DFT results

Compound, Symmetry, System, Theory, Result
ordered GaP0.875Sb0.125, I-42m, "+1.6% biaxial strain parallel to (001), zero out-of-plane strain", GFN1-xTB (tight binding), energy relative to the unstrained structure 5.343 meV per atom; average in-plane stress (tensile positive) 2.228 GPa
Ta2Se3, P21/m, (001)-plane biaxial strain: +1.5%, PET-OMat-S (machine-learned potential), energy relative to the unstrained structure 2.761 meV per atom; average in-plane stress (tensile positive) 1.387 GPa
ordered WSe1.25S0.75, Cm, +1.5% axial strain in the [010] direction, rev-vdW-DF2, "energy relative to the unstrained structure 2.533 meV per atom; σ (uniaxial, tension positive) 2.789 GPa"
Ti2PdNi3Al2, P3m1, +2% axial strain along [1-100] at fixed cross-section, EAM (force field), "energy relative to the unstrained structure 1.976 meV per atom; σ (uniaxial, tension positive) 1.963 GPa"
CdHg3Zn4Se8, P3m1, "+1.6% biaxial strain in the (10-10) plane, other dimensions held", MACE-MPA-0 (machine-learned potential), energy relative to the unstrained structure 4.478 meV per atom; average in-plane stress (tensile positive) 1.601 GPa
ordered Ga0.5Al0.375In0.125As0.75Sb0.25, Cm, -1.2% axial strain in the [100] direction, PBEsol, "energy relative to the unstrained structure 1.101 meV per atom; σ (uniaxial, tension positive) -1.130 GPa"
Co2Al3, P-3m1, "+2% biaxial strain in the (11-20) plane, other dimensions held", MACE-MPA-0 (machine-learned potential), energy relative to the unstrained structure 10.73 meV per atom; average in-plane stress (tensile positive) 5.963 GPa
spinel GeFe2O4, -, (111)-plane biaxial strain: -1%, PET-OMat-S (machine-learned potential), energy relative to the unstrained structure 1.625 meV per atom; average in-plane stress (tensile positive) -2.336 GPa